{"formula": "ZrAg2K2S4", "sg": "C222, no. 21", "xc": "r2SCAN+rVV10 shifted to the HSE06 gap", "onset of direct absorption at 1 per μm [eV]": 3.32, "calculated onset above band gap [eV]": 0.47, "onset of direct absorption at 10 per μm [eV]": 3.79, "direct absorption at 589 nm [per μm]": 0.00, "efficiency of an ideal solar cell 0.5 μm thick by direct absorption [%]": 1.7}
{"formula": "CrK3Rb3I8", "sg": "C2/m, no. 12", "xc": "r2SCAN+U+rVV10", "calculated band gap [eV]": 1.2}
{"formula": "PdSi2", "sg": "Cmce, no. 64", "xc": "DFT-r2SCAN", "mean Bader basin volume (Pd) [Å³]": 17.5, "mean Bader basin volume (Si) [Å³]": 14.4}
{"formula": "Ag14MgSb", "sg": "Amm2, no. 38", "xc": "DFT-r2SCAN", "electrons per atom (filled shells, Ag 4d)": 9.9, "band centre from the Fermi level (filled shells, Ag 4d) [eV]": -4.82, "electrons per atom (filled shells, Sb 5s)": 1.8, "band centre from the Fermi level (filled shells, Sb 5s) [eV]": -9.74, "electrons per atom (filled shells, Sb 5p)": 4.0, "band centre from the Fermi level (filled shells, Sb 5p) [eV]": -3.89}
{"formula": "InCu2SrS4", "sg": "I-42m, no. 121", "xc": "DFT-r2SCAN", "resistivity times mean free path along worst axis [×10⁻¹⁶ Ω m²]": 92.8}
{"formula": "Ba2CaAg3Sn4", "sg": "P-4m2", "xc": "DFT-r2SCAN", "bulk modulus [GPa]": 46}
{"formula": "Ti4VTe8", "sg": "R-3m", "xc": "r2SCAN+rVV10", "formation energy [eV/atom]": -0.8}
{"formula": "SrMg2Ir", "sg": "Cmcm", "xc": "DFT-r2SCAN", "bulk modulus [GPa]": 47}
{"formula": "Tb3NTe3", "sg": "P21/c, no. 14", "xc": "r2SCAN+rVV10", "shear modulus [GPa]": 23.5, "Young's modulus [GPa]": 61.6, "Poisson ratio": 0.31, "density [g/cm³]": 7.35, "hydrostatic bulk modulus [GPa]": 54.3, "universal anisotropy index": 0.55}
{"formula": "Ag2Mg3Sr", "sg": "P6/mmm, no. 191", "xc": "DFT-r2SCAN", "shear modulus [GPa]": 20.9, "Young's modulus [GPa]": 54.0, "Poisson ratio": 0.29, "density [g/cm³]": 4.30, "hydrostatic bulk modulus [GPa]": 42.1, "universal anisotropy index": 0.23}
{"formula": "TlNaFr2Cl6", "sg": "Fm-3m, no. 225", "xc": "r2SCAN+rVV10", "volume [Å³/atom]": 30}
{"formula": "Pt4AuZn10", "sg": "R-3m", "xc": "DFT-r2SCAN", "unscreened plasma energy of free electrons [eV]": 6.60, "least unscreened plasma energy over polarisations [eV]": 5.48, "lowest plasmon [eV]": 7.43, "plasmonic quality −ε1/ε2 at 633 nm": 1.4, "sunlight absorbed by an opaque piece [%]": 23, "daylight through a 10 nm film [%]": 27}
{"formula": "Zn2CdCs2O4", "sg": "C2/m, no. 12", "xc": "DFT-r2SCAN", "field gradient Vzz (Cs) [×10²¹ V/m²]": -8.70, "field gradient's asymmetry (Cs)": 0.47, "quadrupole coupling size (Cs) [MHz]": 0.721, "highest NQR line (Cs) [MHz]": 0.151, "field gradient Vzz (Cd) [×10²¹ V/m²]": 24.2, "field gradient's asymmetry (Cd)": 0.25}
{"formula": "V2Ac3N6", "sg": "I4/mmm, no. 139", "xc": "DFT-r2SCAN", "mean Bader charge (Ac) [e]": 2.02, "mean Bader charge (V) [e]": 1.83, "mean Bader charge (N) [e]": -1.62}
{"formula": "CrHo3B7", "sg": "Cmcm, no. 63", "xc": "DFT-r2SCAN", "colour CIELAB (L*)": 71, "colour CIELAB (a*)": -1, "colour CIELAB (b*)": 3, "colour CIELAB (C*)": 3}
{"formula": "ordered Mg0.2Hg0.8Se", "sg": "P3m1, no. 156", "xc": "r2SCAN+rVV10", "states at the Fermi level [per eV per atom]": 0.006}